First-principles data

Calculations on the reaction O-H* + Hf(NMe2)4 → O-Hf(NMe2)3* + HNMe2 (Hf(NMe2)4 = tetrakis(dimethylamido)hafnium) at a full inhibitor layer of (diethylamino)trimethylsilane (bound by SiMe3(NEt2) + H* → SiC3H9* + C4H11N; 2.5 per nm²), less one molecule per cell, on a-HfO2 slab with 6.7 surface OH per nm² (in-plane cell area 1.19 nm², pressure of the gas 10 Pa) with transition-state theory on optB88-vdW//r²SCAN+rVV10 (remark: not checked against measurements; from a constrained structure, not a true saddle; one patch of a glass that a learned potential made; the top may be a constrained point on the way into the layer; with estimated vibrations) yield a log10 of the rate constant from the adsorbed state in s⁻¹ at 250 °C of 7.8 and a log10 of the back-reaction rate constant in s⁻¹ at 250 °C of 11.8.